DFT results

Q: What does hybrid DFT (HSE06) give for Y<sub>3</sub>MoO<sub>6</sub> in R-3 (remark: without scattering by spins)?
A: The lattice thermal conductivity along the a axis at 300 K from the Boltzmann transport equation with HSE06 is 15.26 W/(m K), the lattice thermal conductivity κ<sub>b</sub> at 300 K from HSE06 BTE calculations is 15.26 W/(m K), the lattice part of the thermal conductivity parallel to c at 300 K (Boltzmann transport theory, HSE06 hybrid DFT) is 12.72 W/(m K), the HSE06-BTE average κ<sub>lat</sub> at 300 K with no isotope scattering is 14.50 W/(m K) and the κ<sub>L</sub> along the highest-κ<sub>L</sub> direction (BTE, HSE06, 300 K) is 15.26 W/(m K).

Q: What does hybrid DFT (HSE06) give for YCuSeS in P3m1?
A: The lattice thermal conductivity along the a axis at 300 K from the Boltzmann transport equation with HSE06 is 3.14 W/(m K), the lattice thermal conductivity κ<sub>b</sub> at 300 K from HSE06 BTE calculations is 3.14 W/(m K), the lattice part of the thermal conductivity parallel to c at 300 K (Boltzmann transport theory, HSE06 hybrid DFT) is 2.23 W/(m K), the Λ<sub>50</sub> at 300 K (phonon BTE, HSE06) is 59.7 nm, the HSE06-BTE average κ<sub>lat</sub> at 300 K with no isotope scattering is 2.85 W/(m K) and the relative contribution of four-phonon processes to the scattering of heat-carrying modes at 300 K, from the Boltzmann transport equation with HSE06 is 13.0 %.

Task: estimate the hybrid DFT (HSE06) result for SnMo<sub>2</sub>O<sub>8</sub> in P2/c.
Answer: lattice thermal conductivity along the a axis at 300 K from the Boltzmann transport equation with HSE06 6.60 W/(m K), lattice thermal conductivity κ<sub>b</sub> at 300 K from HSE06 BTE calculations 5.16 W/(m K), lattice part of the thermal conductivity parallel to c at 300 K (Boltzmann transport theory, HSE06 hybrid DFT) 7.02 W/(m K), Λ<sub>50</sub> at 300 K (phonon BTE, HSE06) 52.9 nm, HSE06-BTE average κ<sub>lat</sub> at 300 K with no isotope scattering 6.14 W/(m K) and relative contribution of four-phonon processes to the scattering of heat-carrying modes at 300 K, from the Boltzmann transport equation with HSE06 5.4 %

Q: What does hybrid DFT (HSE06) give for ScIn<sub>3</sub>S<sub>6</sub> in R3?
A: The lattice thermal conductivity along the a axis at 300 K from the Boltzmann transport equation with HSE06 is 2.42 W/(m K), the lattice thermal conductivity κ<sub>b</sub> at 300 K from HSE06 BTE calculations is 2.42 W/(m K), the lattice part of the thermal conductivity parallel to c at 300 K (Boltzmann transport theory, HSE06 hybrid DFT) is 2.87 W/(m K), the Λ<sub>50</sub> at 300 K (phonon BTE, HSE06) is 52.0 nm, the HSE06-BTE average κ<sub>lat</sub> at 300 K with no isotope scattering is 2.57 W/(m K) and the relative contribution of four-phonon processes to the scattering of heat-carrying modes at 300 K, from the Boltzmann transport equation with HSE06 is 7.3 %.

Task: estimate the hybrid DFT (HSE06) result for calcite-type GaBO3 in R-3c.
Answer: lattice thermal conductivity along the a axis at 300 K from the Boltzmann transport equation with HSE06 15.52 W/(m K), lattice thermal conductivity κ<sub>b</sub> at 300 K from HSE06 BTE calculations 15.52 W/(m K), lattice part of the thermal conductivity parallel to c at 300 K (Boltzmann transport theory, HSE06 hybrid DFT) 15.89 W/(m K), Λ<sub>50</sub> at 300 K (phonon BTE, HSE06) 35.4 nm, HSE06-BTE average κ<sub>lat</sub> at 300 K with no isotope scattering 15.94 W/(m K) and relative contribution of four-phonon processes to the scattering of heat-carrying modes at 300 K, from the Boltzmann transport equation with HSE06 3.0 %

Q: What does hybrid DFT (HSE06) give for lithium aluminum diselenide in I-42d, #122?
A: The lattice thermal conductivity along the a axis at 300 K from the Boltzmann transport equation with HSE06 is 10.97 W/(m K), the lattice thermal conductivity κ<sub>b</sub> at 300 K from HSE06 BTE calculations is 10.97 W/(m K), the lattice part of the thermal conductivity parallel to c at 300 K (Boltzmann transport theory, HSE06 hybrid DFT) is 14.48 W/(m K), the Λ<sub>50</sub> at 300 K (phonon BTE, HSE06) is 144.8 nm, the HSE06-BTE average κ<sub>lat</sub> at 300 K with no isotope scattering is 12.81 W/(m K) and the relative contribution of four-phonon processes to the scattering of heat-carrying modes at 300 K, from the Boltzmann transport equation with HSE06 is 12.5 %.

Q: What does HSE06+D3 give for AgSe6Br2 in P-1 (remark: without scattering by spins, k-mesh untested)?
A: The lattice thermal conductivity along the a axis at 300 K from the Boltzmann transport equation with HSE06 is 0.67 W/(m K), the lattice thermal conductivity κ<sub>b</sub> at 300 K from HSE06 BTE calculations is 0.80 W/(m K), the lattice part of the thermal conductivity parallel to c at 300 K (Boltzmann transport theory, HSE06 hybrid DFT) is 0.89 W/(m K), the κ<sub>L</sub> along the highest-κ<sub>L</sub> direction (BTE, HSE06, 300 K) is 1.25 W/(m K) and the HSE06-BTE average κ<sub>lat</sub> at 300 K with no isotope scattering is 0.86 W/(m K).

Q: What does hybrid DFT (HSE06) give for CaSc2Te4 in P2/m?
A: The lattice thermal conductivity along the a axis at 300 K from the Boltzmann transport equation with HSE06 is 4.12 W/(m K), the lattice thermal conductivity κ<sub>b</sub> at 300 K from HSE06 BTE calculations is 4.83 W/(m K), the lattice part of the thermal conductivity parallel to c at 300 K (Boltzmann transport theory, HSE06 hybrid DFT) is 2.53 W/(m K), the Λ<sub>50</sub> at 300 K (phonon BTE, HSE06) is 24.2 nm, the HSE06-BTE average κ<sub>lat</sub> at 300 K with no isotope scattering is 3.77 W/(m K) and the relative contribution of four-phonon processes to the scattering of heat-carrying modes at 300 K, from the Boltzmann transport equation with HSE06 is 7.1 %.

Task: estimate the hybrid DFT (HSE06) result for Sr<sub>6</sub>SnO<sub>8</sub> in Fm-3m.
Answer: lattice thermal conductivity along the a axis at 300 K from the Boltzmann transport equation with HSE06 5.04 W/(m K), lattice thermal conductivity κ<sub>b</sub> at 300 K from HSE06 BTE calculations 5.04 W/(m K), lattice part of the thermal conductivity parallel to c at 300 K (Boltzmann transport theory, HSE06 hybrid DFT) 5.04 W/(m K), Λ<sub>50</sub> at 300 K (phonon BTE, HSE06) 44.7 nm, HSE06-BTE average κ<sub>lat</sub> at 300 K with no isotope scattering 5.05 W/(m K) and relative contribution of four-phonon processes to the scattering of heat-carrying modes at 300 K, from the Boltzmann transport equation with HSE06 5.4 %

Task: estimate the hybrid DFT (HSE06) result for CuNiV<sub>4</sub>O<sub>12</sub> in C2 (remark: without scattering by spins).
Answer: lattice thermal conductivity along the a axis at 300 K from the Boltzmann transport equation with HSE06 2.10 W/(m K), lattice thermal conductivity κ<sub>b</sub> at 300 K from HSE06 BTE calculations 2.17 W/(m K), lattice part of the thermal conductivity parallel to c at 300 K (Boltzmann transport theory, HSE06 hybrid DFT) 2.91 W/(m K), HSE06-BTE average κ<sub>lat</sub> at 300 K with no isotope scattering 2.32 W/(m K) and κ<sub>L</sub> along the highest-κ<sub>L</sub> direction (BTE, HSE06, 300 K) 2.94 W/(m K)

Q: What does hybrid DFT (HSE06) give for X2-Lu<sub>2</sub>SiO<sub>5</sub> in C2/c?
A: The lattice thermal conductivity along the a axis at 300 K from the Boltzmann transport equation with HSE06 is 3.78 W/(m K), the lattice thermal conductivity κ<sub>b</sub> at 300 K from HSE06 BTE calculations is 3.71 W/(m K), the lattice part of the thermal conductivity parallel to c at 300 K (Boltzmann transport theory, HSE06 hybrid DFT) is 3.18 W/(m K), the Λ<sub>50</sub> at 300 K (phonon BTE, HSE06) is 42.1 nm, the HSE06-BTE average κ<sub>lat</sub> at 300 K with no isotope scattering is 3.46 W/(m K) and the relative contribution of four-phonon processes to the scattering of heat-carrying modes at 300 K, from the Boltzmann transport equation with HSE06 is 11.1 %.
In experiments on it, the thermal conductivity is 5.3 W/(m K) (monoclinic C, single crystal) and the thermal conductivity is 4.9 W/(m K) (monoclinic, single crystal, 303 K, undoped).

Task: estimate the hybrid DFT (HSE06) result for Y2Te3 in Fddd.
Answer: lattice thermal conductivity along the a axis at 300 K from the Boltzmann transport equation with HSE06 2.42 W/(m K), lattice thermal conductivity κ<sub>b</sub> at 300 K from HSE06 BTE calculations 2.64 W/(m K), lattice part of the thermal conductivity parallel to c at 300 K (Boltzmann transport theory, HSE06 hybrid DFT) 2.43 W/(m K), Λ<sub>50</sub> at 300 K (phonon BTE, HSE06) 64.3 nm, HSE06-BTE average κ<sub>lat</sub> at 300 K with no isotope scattering 2.52 W/(m K) and relative contribution of four-phonon processes to the scattering of heat-carrying modes at 300 K, from the Boltzmann transport equation with HSE06 5.7 %

Q: What does hybrid DFT (HSE06) give for LuOF in P2<sub>1</sub>/c?
A: The lattice thermal conductivity along the a axis at 300 K from the Boltzmann transport equation with HSE06 is 5.33 W/(m K), the lattice thermal conductivity κ<sub>b</sub> at 300 K from HSE06 BTE calculations is 7.29 W/(m K), the lattice part of the thermal conductivity parallel to c at 300 K (Boltzmann transport theory, HSE06 hybrid DFT) is 8.60 W/(m K), the Λ<sub>50</sub> at 300 K (phonon BTE, HSE06) is 29.8 nm, the HSE06-BTE average κ<sub>lat</sub> at 300 K with no isotope scattering is 7.15 W/(m K) and the relative contribution of four-phonon processes to the scattering of heat-carrying modes at 300 K, from the Boltzmann transport equation with HSE06 is 6.3 %.

Task: estimate the hybrid DFT (HSE06) result for Ho2TeSe2 in Immm.
Answer: lattice thermal conductivity along the a axis at 300 K from the Boltzmann transport equation with HSE06 3.85 W/(m K), lattice thermal conductivity κ<sub>b</sub> at 300 K from HSE06 BTE calculations 3.63 W/(m K), lattice part of the thermal conductivity parallel to c at 300 K (Boltzmann transport theory, HSE06 hybrid DFT) 2.14 W/(m K), Λ<sub>50</sub> at 300 K (phonon BTE, HSE06) 20.7 nm, HSE06-BTE average κ<sub>lat</sub> at 300 K with no isotope scattering 3.24 W/(m K) and relative contribution of four-phonon processes to the scattering of heat-carrying modes at 300 K, from the Boltzmann transport equation with HSE06 23.4 %

Task: estimate the hybrid DFT (HSE06) result for ordered Mg<sub>0.25</sub>Zn<sub>0.75</sub>O in P3m1.
Answer: lattice thermal conductivity along the a axis at 300 K from the Boltzmann transport equation with HSE06 44.59 W/(m K), lattice thermal conductivity κ<sub>b</sub> at 300 K from HSE06 BTE calculations 44.59 W/(m K), lattice part of the thermal conductivity parallel to c at 300 K (Boltzmann transport theory, HSE06 hybrid DFT) 29.90 W/(m K), Λ<sub>50</sub> at 300 K (phonon BTE, HSE06) 158.4 nm, HSE06-BTE average κ<sub>lat</sub> at 300 K with no isotope scattering 42.92 W/(m K) and relative contribution of four-phonon processes to the scattering of heat-carrying modes at 300 K, from the Boltzmann transport equation with HSE06 7.3 %

Task: estimate the hybrid DFT (HSE06) result for CuSc<sub>5</sub>Se<sub>4</sub> in I4/m (remark: without scattering by electrons; metallic, and in good metals electrons carry most of the heat; the lattice part leaves out scattering by electrons, so may be too high).
Answer: lattice thermal conductivity along the a axis at 300 K from the Boltzmann transport equation with HSE06 13.29 W/(m K), lattice thermal conductivity κ<sub>b</sub> at 300 K from HSE06 BTE calculations 13.29 W/(m K), lattice part of the thermal conductivity parallel to c at 300 K (Boltzmann transport theory, HSE06 hybrid DFT) 17.70 W/(m K), HSE06-BTE average κ<sub>lat</sub> at 300 K with no isotope scattering 15.41 W/(m K) and κ<sub>L</sub> along the highest-κ<sub>L</sub> direction (BTE, HSE06, 300 K) 17.70 W/(m K)